First-principles data

rev-vdW-DF2 gives F in-diffusion at Si-terminated Mo3Si(110) (the most weakly bound atom of an adsorbed layer of 10.3 F atoms/nm² (7 per cell), with the others left on the surface, from its most stable site on the surface to that up to 2.15 Å deep) (remark: not checked against measurements; metastable, as a structure with another adatom moved lies lower; the saddle leads to a state with another adatom moved) a ZPE-uncorrected overall barrier of 5.04 eV, a change in the energy barrier on including zero-point energy of 0 eV and an attempt frequency at 300 °C of 2.3e+12 s⁻¹. DD-r2SCAN predicts that Al_Zr in hafnium zirconate [Pc, monoclinic] (net spin 2 μB at charge +1 and 1 μB at charge 0) (remark: the same atoms are lower as another defect; the host itself traps this carrier about as well) has a (+/0) charge transition level above the VBM of 0.95 eV and a donor ionization energy (+/0) of 5.39 eV. HISS gives the V_O + 2H defect close to the orthorhombic Hf0.5Zr0.5O2(100)/amorphous SiO2 interface (1.8 Å into the orthorhombic Hf0.5Zr0.5O2 from interface 1) (remark: one site in one model; a metastable level in HSE06; the passivant doesn't stay bonded at the defect; the defect moves or rebonds away from this site; a nearby site is lower; a lower state of another sort isn't counted; the same calculation in HSE06 missed its lab check) a position of the +4/+2 level above the valence-band top of orthorhombic Hf0.5Zr0.5O2 of 4.60 eV. ωB97M-V/SMD//B3LYP-D4 with 12 explicit outer waters predicts that the aqueous equilibrium [TaF2(OH)3(H2O)] ⇌ [TaOF2(OH)2(H2O)]⁻ + H⁺ (remark: this method missed its lab check; the method's mean absolute error on like measurements is 1.6 log units) has an acidity constant pK_a at 25 °C of 3.1 and a standard reaction free energy ΔG° at 25 °C of 17.6 kJ/mol. r2SCAN+rVV10 gives polar orthorhombic (Pca21) Hf0.5Zr0.5O2 with Ce on 12.5% of the cation sites (clamped to the polar phase's (111) plane at -2% biaxial strain, in its own lowest orientation, one quasi-random Hf14Zr14Ce4O64 cell) (remark: not checked against measurements) a theoretical band gap (counting any defect levels) of 2.4 eV. r2SCAN+rVV10 gives the ligand transfer F* + Al(CH3)3 → CH3* + AlF(CH3)2, which hands CH3 to a top Sc atom (originally bonded to 6 F) on sixfold-coordinated site on ScF3(100) (1.62 nm² cell) a zero-point energy contribution to the activation energy from the adsorbed state of -0.03 eV, a zero-point energy correction to the transition-state energy, relative to the separated reactants of 0.10 eV, a zero-point energy correction to the pre-reaction adsorption energy of 0.13 eV and a ZPE(separated products) − ZPE(separated reactants) of -0.03 eV. LAK with a full core hole on r2SCAN geometries predicts that an O atom (of a hydroxyl; neighbours Ga at 1.88 Å (which has 5 O), Ga at 1.88 Å (4 O); H at 0.971 Å; 0.97 Å from the defect) at interstitial H (charge +1; as a hydroxyl; nearest metals Ga at 2.4 Å, Ga at 2.5 Å, Ga at 2.7 Å, Ga at 2.7 Å and In at 3.5 Å) in a-In-Ga-O (cation ratio In:Ga = 1:5) (1 eV broadening, energy scale calibrated to ZnO's measured peak) (remark: such values missed their lab check; a learned potential made the glass; includes a lasting rearrangement of the glass) has a rising-edge energy at 0.25 Mb in the O K-edge absorption spectrum of 534.87 eV, a normalized first moment of the O K-edge XAS spectrum over 528–548 eV of 539.65 eV and an oxygen K-shell absorption peak energy Ep (only peak) of 538.3 eV. r2SCAN + Kubo-Greenwood on PBEsol geometries predicts that a random distribution of Sb on the Ir sublattice of iridium [Fm-3m, cubic] (2.9 per 100 lattice sites, atoms at rest, averaged over directions) has a residual (zero-temperature) resistivity of 13.2 μΩ·cm and a residual resistivity per unit defect concentration of 4.6 μΩ cm per % of sites. r2SCAN+rVV10 gives Mg:HfO2, tetragonal P42/nmc, 3.12% cation-site substitution with 1.56% compensating and 3.12% additional uncompensated O-site vacancies (stress-free, one quasi-random Hf31MgO61 cell) (remark: the tetragonal cell is distorted, and is tetragonal only on average; the cell is held, and may deform if free; the atoms moved further after the cell was relaxed, which leaves some stress) an average transverse effective charge Z*T of Mg of 2.32 e, an average transverse effective charge Z*T of Hf of 5.09 e and an average transverse effective charge Z*T of O of -2.63 e. G0W0@ωB97X-D3(BJ)//ωB97X-D3(BJ) predicts that gaseous PH2(hmds) (name: (bis(trimethylsilyl)amino)phosphine) (remark: not checked against measurements) has an IE of occupied level 16, numbered from the top with degenerate levels merged of 22.0 eV, an IE of occupied level 17, numbered from the top with degenerate levels merged of 22.9 eV and an IE of occupied level 18, numbered from the top with degenerate levels merged of 26.0 eV. ωB97M-V/SMD//B3LYP-D4 gives the second transition state in the aqueous oxidation of the Si-Si bond of Si(SiH3)F2-SiH3 (a cluster model of silicon) by HO2⁻ (no further explicit waters, etchant at 1 mol/L, multistep oxidation; at this point: Si-O forms and Si-O breaks) a WBI of the Si–Si bond to the leaving group of 0.92, an IAO partial charge of the central Si of 1.15 e and a charge of the departing Si atom in the intrinsic atomic orbital basis of 0.37 e. RPBE on r2SCAN geometries gives Si solute in zirconium boride [P6/mmm, hexagonal] (rich limits set by the pure elements or spontaneous vacancies, ignoring other compounds) (remark: the same calculation in r2SCAN missed its lab check; may not be converged with the cell's size; this route is in doubt) a Zr-rich equilibrium activation enthalpy of diffusion via V_Zr, with its most stable site as the zero of energy of 13.52 eV and an equilibrium activation energy for diffusion by the Zr vacancy mechanism, relative to its most stable site (B-rich limit) of 6.05 eV. ωB97M-V//r2SCAN+rVV10 predicts that the etch step *PH + HF(g) → F (on 1 Ga) + *PH-H (HF splitting its H-F bond; once the site has reacted with 1 HF) on bare GaP(110) (1.25 nm² cell) (remark: not checked against measurements; a higher saddle may lie on the way) has a forward activation barrier starting from the adsorbed reactant of 1.39 eV, an energy of the TS referenced to the separated reactants of 0.40 eV and an activation energy of the reverse reaction of 0.36 eV. r2SCAN+rVV10 gives wurtzite-structure Al0.75Sc0.25N containing 4.17 at.% zinc and 4.17 at.% zirconium relative to total cations (stress-free, one quasi-random Al32Sc12Zr2Zn2N48 cell, lowest unconstrained path found for polarization reversal in 48 formula units) (remark: not checked against measurements) a ferroelectric switching barrier of 68.6 meV per formula unit. HSE06-D3(BJ)//r2SCAN+rVV10 predicts that the reaction O-H* + O-SiH(NMe2)2* → (O)2SiH(NMe2)* + HNMe2 (later ligand exchange; following O-H* + SiH(NMe2)3 → O-SiH(NMe2)2* + HNMe2; the grafted Si is bonded to one O of the surface) on hydroxylated m-HfO2(001) with 7.6 bridging OH per nm² (1.06 nm² cell) (remark: r2SCAN+rVV10 missed its lab check on barriers; a higher saddle may lie on the way; a lower path may exist) has a reaction barrier of 0.74 eV. rev-vdW-DF2//r2SCAN+rVV10 predicts that the reaction O-GeCl3* + H2O → O-GeCl2(OH)* + HCl (co-reactant's ligand exchange; following O-H* + GeCl4 → O-GeCl3* + HCl; the grafted Ge is bonded to one O of the surface) on OH-terminated α-cristobalite SiO2(101) with 4.9 OH nm⁻² as single silanols (1.63 nm² cell) (remark: r2SCAN+rVV10 missed its lab check on barriers) has an E(TS) − E(adsorbed reactants) of 0.80 eV, an E(TS) − E(separated reactants) of 0.12 eV and a transition-state energy relative to the adsorbed products of 0.49 eV.